Simulation summary

ZrVC (space group C2/m) was studied in PBEsol, where its minimum optical phonon frequency ω_min at the Γ point (imaginary modes negative) equals 164.4 1/cm, its electron-phonon coupling strength λ equals 0.401 and its electron mean free path at 300 K equals 3.879 nm.